Calculated properties

According to unimolecular rate theory on CCSD(T)//PBE0-D3(BJ), gaseous Zn(C2H5)(hfac) (10 Pa in 100 Pa of N2, hfac: hexafluoroacetylacetonate) (remark: the same calculation in ωB97M-V missed its lab check on main-group rates) has a log10 of the total one-step unimolecular decomposition rate in s⁻¹ (100 °C) of -15.2, a log10 of the total one-step unimolecular decomposition rate in s⁻¹ (200 °C) of -9.3, a log10 of the total one-step unimolecular decomposition rate in s⁻¹ (300 °C) of -5.5, a log10 of the total one-step unimolecular decomposition rate in s⁻¹ (400 °C) of -2.6 and a temperature at which the total one-step unimolecular decomposition rate reaches 0.01 s⁻¹ of 425 °C.